Crystal; Space group; Theory; Result
AuCdIn; F-43m; the Boltzmann equation for a metal (on r2SCAN's electron-phonon coupling, with PBEsol's spin-orbit correction); "300 K mean free path of conduction electrons 16.0 nm; phonon-limited electrical resistivity at 300 K (r2SCAN, including any spin-orbit correction) 6.52 μΩ cm; r2SCAN square-wire resistivity ρ (w = 8 nm, T = 300 K, any SOC correction included) 18.5 μΩ cm; τ_Drude (300 K, r2SCAN, SOC-corrected where applicable) 11.8 fs; resistivity along the most resistive direction divided by that along the least resistive (r²SCAN, any spin-orbit correction included) 1.00; ρph(300 K) along the best-conducting direction (r2SCAN, SOC-corrected where applicable) 6.52 μΩ cm"
MgCu2-type ZrW₂; -; the Boltzmann equation for a metal (on r2SCAN's electron-phonon coupling, with PBEsol's spin-orbit correction); "300 K mean free path of conduction electrons 15.0 nm; phonon contribution to the electrical resistivity at 300 K 12.01 μΩ cm; r2SCAN square-wire resistivity ρ (w = 8 nm, T = 300 K, any SOC correction included) 31.3 μΩ cm; τ_Drude (300 K, r2SCAN, SOC-corrected where applicable) 20.2 fs; resistivity along the most resistive direction divided by that along the least resistive (r²SCAN, any spin-orbit correction included) 1.00; ρph(300 K) along the best-conducting direction (r2SCAN, SOC-corrected where applicable) 12.01 μΩ cm"
orthorhombic Tm₃Os; #62; phonons alone in PBEsol, at 300 K; 300 K mean free path of conduction electrons 3.4 nm
AlTi4N3; P63/mmc; phonons alone in PBEsol, at 300 K; 300 K mean free path of conduction electrons 14.0 nm